compound & space group & system & theory & remark & heat of formation [eV/atom] & observed \\
\hline
GaRh₆Ti & P4/mmm, No. 123 & - & DFT-r2SCAN & - & -0.51 & - \\
Mn2Ti2CSi2 & I4/mmm & - & PET-OMat-S (machine-learned potential) & - & -0.54 & - \\
ZnNiCoZr & F222, No. 22 & - & MS0 & doubtful: it includes the strain energy of another functional's geometry & -0.33 & - \\
Pt₇Fe₂ & P-31m, No. 162 & - & OFR2 & doubtful: it includes the strain energy of another functional's geometry & -0.15 & - \\
silver gallium selenide & Aem2, No. 39 & - & MACE-MPA-0 (machine-learned potential) & - & -0.43 & AgGaSe2 (I-42d): formation enthalpy = -239.4 kJ/mol (298 K, EMF) \\
Sn₃SSe₂Te₃ & P3m1, No. 156 & - & DFT (LDA) & doubtful: it includes the strain energy of another functional's geometry & -0.18 & - \\
GaAlCu₂O₄ & P-6m2, No. 187 & - & DFT (LDA) & - & -2.02 & - \\
NbW4Co5 & P4/mmm & - & DFT-HSE06 & doubtful: the cells may be in different spin or electronic states, so their differences needn't come from the stated change & 0.70 & - \\
Ni₄PdPt₂ & R3m, No. 160 & moments aligned ferromagnetically & DFT-PBEsol & - & 0.06 & - \\
Al₃VTi₄ & I4/mmm, No. 139 & - & DFT-r2SCAN & - & -0.36 & - \\
Cu₆SrAs₂ & P4/mmm, No. 123 & - & DFT-HSE06 & doubtful: it includes the strain energy of another functional's geometry & -0.34 & - \\
C₃S₈ & P-1, No. 2 & - & r²SCAN+rVV10 & - & 0.12 & - \\